When RuIr4 (space group R-3m) is calculated with r²SCAN (remark: without LO-TO splitting), the highest zone-center phonon frequency is 220 cm-1.

When Sn2Bi2Te5 (space group Cm) is calculated with PET-OMat-S (machine-learned potential), the lowest optical phonon at the zone centre (negative if imaginary) is 16.48 cm⁻¹.

We ran LDA on beta-Si₃N₄ (space group P6₃/m) ((0001) in-plane biaxial strain of +1.5%) and found that its energy relative to the unstrained cell is 8.036 meV/atom and its mean in-plane stress, positive in tension is 8.240 GPa.

When TiWCAs (space group P6₃mc) is calculated with HSE06, the density of states within about 0.2 eV of the Fermi level is 0.332 states/eV per atom.